transition-state theory on optB88-vdW//r²SCAN+rVV10 gives the reaction O-H* + LaCp3 → O-La(C5H5)2* + CpH (LaCp3 = tris(cyclopentadienyl)lanthanum) at a full inhibitor layer of (dimethylamino)trimethylsilane (bound by SiMe3(NMe2) + H* → SiC3H9* + C2H7N; 2.5 per nm²) on amorphous HfO2 with 6.7 OH per nm² (1.19 nm² cell, gas at 10 Pa) (remark: not checked against measurements; one patch of a glass that a learned potential made; with estimated vibrations) an Arrhenius activation energy for reaction from the adsorbed state (250 °C) of 1.98 eV, a log10 of the forward rate constant from the adsorbed state (s⁻¹) at 250 °C of -7.6, a log10 kr (reverse reaction, kr in s⁻¹) at 250 °C of 8.5 and a log10 of the reactive sticking probability at 250 °C of -13.0.